Computed values

Within r2SCAN, monoclinic ordered ZnSnSb1.5P0.5 (C2) (remark: doubtful: the gap is so narrow that the bands may be inverted) is found to have an effective mass of electrons of 0.03 m₀. trigonal PtSeTe (P-3m1) (under uniaxial strain of -2.25% in the [1-100] direction) was studied in r2SCAN+D3(BJ) (remark: without LO-TO splitting), where its highest-frequency Γ mode without LO–TO splitting equals 213 cm-1. Within PBEsol+DMFT, tetragonal Br2Cl4K2Mn (I4/mmm) (-1.2% isotropic strain within the (001) plane) is found to have a largest screened d-shell local moment in the paramagnetic phase of 3.295 μB and a largest unscreened (instantaneous) d-shell local moment of 3.503 μB. monoclinic IMgS2Sb (C2/m) was studied in LDA (remark: doubtful), where its effective mass of electrons equals 0.33 m₀. Within rVV10, triclinic As2BrClHg3 (P1) is found to have a formation energy of -0.3 eV atom⁻¹. Within PBEsol, tetragonal Ge2Pt3SnTi3 (I-4m2) (remark: without LO-TO splitting) is found to have a highest-frequency Γ mode without LO–TO splitting of 285 cm-1. rhombohedral In2N4ScY (R-3m) was studied in PBEsol, where its static dielectric constant κ equals 44. YSbSe4 (P-1) (at 0.5 GPa) was studied in HSE06+D3(BJ), where its computed bandgap equals 1.4 eV. Within PBEsol, Pt6SiGe3 (C2/m) (+1.6% uniaxial strain along [100]) (remark: without LO-TO splitting) is found to have a highest-frequency Γ mode without LO–TO splitting of 286 cm-1. Hf2PtPd (Amm2) was studied in r2SCAN, where its formation energy equals -1.0 eV atom⁻¹. Within MACE-MPA-0 (machine-learned potential), monoclinic Ca5MgSe6 (Cm) is found to have an atomic volume of 35 A^3/atom. orthorhombic Al2Mg2MnRu (Cmmm) was studied in MACE-MPA-0 (machine-learned potential), where its atomic volume equals 19 A^3/atom. Within MS-B86bl, tetragonal HfMgSb (P4/nmm) is found to have a formation energy of -0.5 eV atom⁻¹. Within PBEsol, FrK3Br4 (Cmmm) (remark: without LO-TO splitting) is found to have a highest-frequency Γ mode without LO–TO splitting of 129 cm-1. Within r2SCAN+rVV10, trigonal Hf2Se4Te2V (P3m1) is found to have a density of states within about 0.2 eV of the Fermi energy of 0.303 states/eV per atom, a near-EF spin polarization of 66.13 % and a maximum atom-resolved spin moment of 1.595 μB. monoclinic HgMgPbSnTe4 (P2/m) was studied in PBEsol, where its bulk modulus K equals 49 GPa. monoclinic B3InN4 (Cm) (+0.5% isotropic strain within the (001) plane) was studied in r2SCAN, where its strain-induced change in total energy equals 0.631 meV per atom and its mean in-plane stress σ∥ (positive = tensile) equals 2.678 GPa. Within LAK, orthorhombic Ga3NSb2 (Pmm2) is found to have a density of states within about 0.4 eV of the Fermi energy of 0.143 states/eV per atom. NiPd5 (Cmmm) was studied in HSE06, where its formation energy equals -0.2 eV atom⁻¹. Within PET-MAD-S 1.6 (machine-learned potential), Al6P5As (P-4m2) (+1.6% uniaxial strain along [001]) is found to have an atomic volume of 21 A^3/atom. triclinic Br2H2I3In (P1) was studied in MACE-MPA-0+D3(BJ) (machine-learned potential), where its Hill shear modulus equals 3.79 GPa, its polycrystalline Young's modulus (Hill) equals 9.40 GPa, its highest zone-center phonon frequency of the computed cell equals 1913 cm-1, its alloy formation enthalpy from the P1 parent compounds H2InI5 and H2InBr5 equals 6.182 meV per atom and its Hill-averaged Poisson ratio equals 0.241. Within LDA, monoclinic mercurous nitrite (P21/c) is found to have a computed smallest valence-to-conduction band gap at the same k-point of 1.948 eV. Within HSE06, cubic C4HfNb3 (Pm-3m) is found to have a bulk modulus K of 309 GPa. triclinic AlW (P-1) (keeping the WPt lattice) was studied in HSE06, where its computed bandgap equals 0.0 eV.